aqueous cleavage of the Si-O bond of Si(OH)3-OAs(OH)2 (a cluster model of arsenic-doped oxide) by HO2⁻ (keeping its O-O bond), 3 extra explicit H2O, [etchant] = 1 M, associative pathway; B3LYP-D4/C-PCM (remark: this method missed its lab check); Gibbs free energy increase at 25 °C between the two points that define the ωB97M-V barrier: 59.8 kJ mol⁻¹
NH2O⁻ attack on a Si(OSiH3)3-OH cluster representing SiO2 with Si–O bond rupture in aqueous medium, 3 extra explicit H2O, [etchant] = 1 M, associative pathway; B3LYP-D4/C-PCM (remark: this method missed its lab check); Gibbs free energy increase at 25 °C between the two points that define the ωB97M-V barrier: 105.0 kJ mol⁻¹
oxidative attack of aqueous H2O2, accompanied by the F⁻ ion, on the Si–Ge bond of the SiGe model cluster Si(OH)3-GeH3, 3 extra waters included explicitly, relative to the preassociated etchant at 1 M, multistep oxidation path; B3LYP-D4/C-PCM (remark: this method missed its lab check; ωB97M-V's barriers for Ge and SiGe are far above those from measured etch rates); Gibbs free energy increase at 25 °C between the two points that define the ωB97M-V barrier: 39.3 kJ mol⁻¹
SiGe cluster model SiH(GeH3)(OH)-H undergoing Si-H oxidation by aqueous HO2⁻, extra explicit H2O: 3, etchant: 1 mol/L, reaction type: multistep oxidation; B3LYP-D4/C-PCM (remark: this method missed its lab check); Gibbs free energy increase at 25 °C between the two points that define the ωB97M-V barrier: 61.2 kJ mol⁻¹
Si–Sn bond oxidation in SiH2(OH)-SnH3 (SiGeSn cluster model) by aqueous H2O2, extra explicit H2O: 3, etchant: 1 mol/L, reaction type: multistep oxidation; B3LYP-D4/C-PCM (remark: this method missed its lab check); Gibbs free energy increase at 25 °C between the two points that define the ωB97M-V barrier: 79.1 kJ mol⁻¹
Si–Ge bond oxidation in SiH2(OH)-GeH3 (SiGe cluster model) by aqueous H2SO5, 3 extra waters included explicitly, relative to the preassociated etchant at 1 M, multistep oxidation path; B3LYP-D4/C-PCM (remark: this method missed its lab check; a lower path may exist; ωB97M-V's barriers for Ge and SiGe are far above those from measured etch rates); Gibbs free energy increase at 25 °C between the two points that define the ωB97M-V barrier: 72.9 kJ mol⁻¹
HF-mediated Cd–Te bond scission in the CdTe model cluster Cd(OH)(H2O)2-TeH in water, extra explicit waters: 3, etchant: 1 M, path: new group binds to the metal first; B3LYP-D4/C-PCM (remark: this method missed its lab check; the metal has fewer neighbors than in many solids, so may react far more easily than its film; the metal may hold too few waters; ωB97M-V's barriers on metals are below measured ones); Gibbs free energy increase at 25 °C between the two points that define the ωB97M-V barrier: 77.3 kJ mol⁻¹
hydrolysis of the In–O bond in the In2O3 cluster model InF2(H2O)-OIn(OH)2(H2O) by H2O in aqueous solution, hydrolyzed in pure water, 3 more waters included explicitly; B3LYP-D4/C-PCM (remark: this method missed its lab check; the metal has fewer neighbors than in many solids, so may react far more easily than its film; the metal may hold too few waters; ωB97M-V's barriers on metals are below measured ones; forms with a further bridge, which can be much lower, were left out); Gibbs free energy increase at 25 °C between the two points that define the ωB97M-V barrier: 40.5 kJ mol⁻¹
Si-N bond breaking in silicon nitride (modeled by the cluster Si(OH)F2-NHSiH3) by an aqueous etchant of HF plus H3PO4, reactants plus 3 explicit H2O, preformed etchant complex conc. 1 M, associative mechanism; B3LYP-D4/C-PCM (remark: this method missed its lab check; ωB97M-V's Si-N barriers are far below those from measured etch rates); Gibbs free energy increase at 25 °C between the two points that define the ωB97M-V barrier: 38.4 kJ mol⁻¹
aqueous Si-Si bond cleavage of SiHF-Si by water with NH3 assisting, ten-atom silicon cage capped with H, edge site, as on the (100) face (cluster model), 3 extra explicit H2O, [etchant] = 1 M, associative pathway; B3LYP-D4/C-PCM (remark: this method missed its lab check); Gibbs free energy increase at 25 °C between the two points that define the ωB97M-V barrier: 40.9 kJ mol⁻¹
H3PO4-mediated Al–N bond scission in the AlN model cluster AlCl2(H2O)-NHAl(OH)2(H2O) in water, extra explicit waters: 3, etchant: 1 M, path: new group binds to the metal first; B3LYP-D4/C-PCM (remark: this method missed its lab check; the metal has fewer neighbors than in many solids, so may react far more easily than its film; the metal may hold too few waters; ωB97M-V's barriers on metals are below measured ones; forms with a further bridge, which can be much lower, were left out); Gibbs free energy increase at 25 °C between the two points that define the ωB97M-V barrier: 52.8 kJ mol⁻¹
H2F3⁻ attack on a Si(CH3)3-NHSiH3 cluster representing SiCN with Si–N bond rupture in aqueous medium, explicit solvation by 3 extra waters, 1 molar etchant, direct channel, not via an adduct; B3LYP-D4/C-PCM (remark: this method missed its lab check; ωB97M-V's Si-N barriers are far below those from measured etch rates); Gibbs free energy increase at 25 °C between the two points that define the ωB97M-V barrier: 61.2 kJ mol⁻¹
the aqueous oxidation of the Si-Si bond of SiHF2-SiH3 (a cluster model of silicon) by ClO⁻, 3 further explicit waters, etchant at 1 mol/L, multistep oxidation; B3LYP-D4/C-PCM (remark: this method missed its lab check; another path, with a much lower barrier, may be taken instead; a deeper minimum may come first, from which it would be higher; rough, as its top isn't a saddle; only the oxidant's O transfer was searched, and its Cl transfer may be much faster); Gibbs free energy increase at 25 °C between the two points that define the ωB97M-V barrier: 37.5 kJ mol⁻¹
the aqueous cleavage of the Si-C bond of Si(OH)3-CH2SiH3 (a cluster model of SiC or SiCO) by HF, 6 further explicit waters, etchant at 1 mol/L, dissociative path; B3LYP-D4/C-PCM (remark: this method missed its lab check); Gibbs free energy increase at 25 °C between the two points that define the ωB97M-V barrier: 151.5 kJ mol⁻¹
aqueous oxidation of the Si-Si bond of SiH2(NH2)-SiH3 (a cluster model of silicon-rich nitride) by HO2⁻, extra explicit H2O: 3, etchant: 1 mol/L, reaction type: multistep oxidation; B3LYP-D4/C-PCM (remark: this method missed its lab check; probably overstates the barrier, as another protonated group would leave first); Gibbs free energy increase at 25 °C between the two points that define the ωB97M-V barrier: 39.9 kJ mol⁻¹
OH⁻ attack on a Zr(OH)3-OZr(OH)3 cluster representing ZrO2 with Zr–O bond rupture in aqueous medium, 1 M etchant, +2 explicit H2O, hydrolytic cleavage; B3LYP-D4/C-PCM (remark: this method missed its lab check; the metal has fewer neighbors than in many solids, so may react far more easily than its film; the metal may hold too few waters; ωB97M-V's barriers on metals are below measured ones; forms with a further bridge, which can be much lower, were left out); Gibbs free energy increase at 25 °C between the two points that define the ωB97M-V barrier: 45.3 kJ mol⁻¹